First-principles data

Calculations on SrHfSb2 (space group R3m) with r2SCAN+rVV10 yield a nearest neighbours (Hf–Sb) of 2.92 Å and a nearest neighbours (Sr–Sb) of 3.28 Å. Calculations on monoclinic praseodymium ytterbium sulfide (PrYb₃S₆) (space group P2₁/m) with r2SCAN+rVV10 yield a nearest neighbours (Yb–S) of 2.63 Å and a nearest neighbours (Pr–S) of 2.91 Å. Calculations on hexagonal Sc₂SbP (space group P6₃/mmc) with r2SCAN meta-GGA yield a nearest neighbours (Sc–P) of 2.69 Å and a nearest neighbours (Sc–Sb) of 2.93 Å. With r2SCAN meta-GGA, we obtain for tetragonal zirconium vanadium antimonide (Zr₅VSb₂) (space group I4/mcm) a nearest neighbours (V–V) of 2.79 Å, a nearest neighbours (Zr–Zr) of 2.79 Å, a nearest neighbours (Zr–V) of 2.83 Å and a nearest neighbours (Zr–Sb) of 2.92 Å. Calculations on Na2AgCeBr8 (space group P-1) with r2SCAN+rVV10 yield a nearest neighbours (Ag–Br) of 2.57 Å, a nearest neighbours (Ce–Br) of 2.76 Å and a nearest neighbours (Na–Br) of 2.85 Å. With r2SCAN meta-GGA, we obtain for monoclinic RhOF (space group P2₁) a nearest neighbours (Rh–O) of 1.92 Å and a nearest neighbours (Rh–F) of 2.02 Å. Calculations on LaPdSbO6 (space group P-31c) with r2SCAN meta-GGA yield a nearest neighbours (Sb–O) of 1.99 Å, a nearest neighbours (Pd–O) of 2.00 Å and a nearest neighbours (La–O) of 2.44 Å. With r2SCAN meta-GGA, we obtain for cubic intermetallic In₃Ga₂Bi (space group Pn3̄m) a nearest neighbours (Ga–Bi) of 2.98 Å and a nearest neighbours (In–Ga) of 2.98 Å. With r2SCAN meta-GGA, we obtain for monoclinic Ba₈Ge₂Si (space group C2/m) a nearest neighbours (Ba–Ge) of 3.33 Å and a nearest neighbours (Ba–Si) of 3.40 Å. With r2SCAN meta-GGA, we obtain for rhombohedral intermetallic Sc₄RhPt₂ (space group R3̄m) a nearest neighbours (Sc–Pt) of 2.78 Å and a nearest neighbours (Sc–Rh) of 2.81 Å. Calculations on tetragonal intermetallic Hf₃Ir₂Zn (space group P4/mmm) with r2SCAN meta-GGA yield a nearest neighbours (Hf–Ir) of 2.81 Å and a nearest neighbours (Hf–Zn) of 2.86 Å. With r2SCAN meta-GGA, we obtain for orthorhombic intermetallic Co₃Rh₅ (space group Cmmm) a nearest neighbours (Co–Rh) of 2.58 Å and a nearest neighbours (Rh–Rh) of 2.64 Å. Calculations on trigonal palladium gold tin antimonide (PdAuSnSb) (space group P3m1) with r2SCAN meta-GGA yield a nearest neighbours (Pd–Sb) of 2.77 Å, a nearest neighbours (Pd–Sn) of 2.77 Å and a nearest neighbours (Pd–Au) of 2.79 Å. Calculations on FrPH4 (space group Cmcm) with r2SCAN meta-GGA yield a nearest neighbours (H–H) of 0.75 Å, a nearest neighbours (P–H) of 1.43 Å and a nearest neighbours (Fr–H) of 3.19 Å. With r2SCAN meta-GGA, we obtain for tetragonal intermetallic Ti₅MoCo₄ (space group P4/mmm) a nearest neighbours (Ti–Co) of 2.58 Å and a nearest neighbours (Ti–Mo) of 2.67 Å. With r2SCAN meta-GGA, we obtain for tetragonal intermetallic MnNiRh₆ (space group P4/mmm) a nearest neighbours (Rh–Rh) of 2.64 Å, a nearest neighbours (Ni–Rh) of 2.65 Å and a nearest neighbours (Mn–Rh) of 2.67 Å.